Computed values

Crystal  Symmetry  Theory  Result
In4ScCa3  P4/mmm, No. 123  r2SCAN  Sc–In nearest-neighbor distance 3.10 Å; Ca–In nearest-neighbor distance 3.30 Å
Rh5VTi2  Pbam, No. 55  r2SCAN  V–Rh nearest-neighbor distance 2.49 Å; Ti–Rh nearest-neighbor distance 2.58 Å
HgCs2H2Br6  C2/m, No. 12  r²SCAN+rVV10  electron effective mass along the b axis 0.35 mₑ; electron mass 10° off the ab-plane normal 0.56 mₑ; electron effective mass in a direction tilted 10 degrees from the a axis 0.70 mₑ
BiPbNa  Cmc2_1, No. 36  r²SCAN+rVV10  average volume per atom 31.6 Å³ per atom
CuSe6Cl2  P-1, No. 2  HSE06  calculated min. direct gap 1.42 eV
PdGd2Si3  P6/mmm, No. 191  r2SCAN  average Bader volume per Gd atom 17.7 Å3; average Bader volume per Pd atom 23.1 Å3; average Bader volume per Si atom 20.2 Å3
TiVF6  Fm-3m  HSE06  calculated VBM–CBM gap 1.36 eV
PuCa2O4  Pbam, No. 55  r²SCAN+U  average volume per atom 14.3 Å³ per atom
Rb2SbCl3F2  P-1  r²SCAN+rVV10  bulk modulus K 21 GPa
Sr2ZnGeSi2  P63/mmc  r2SCAN  formation energy per atom -0.50 eV atom⁻¹
Fr2AgCmCl6  Fm-3m, No. 225  r²SCAN+rVV10  formation energy per atom -2.15 eV atom⁻¹
K2(BF4)F2  Cm  HSE06  calculated min. direct gap 4.69 eV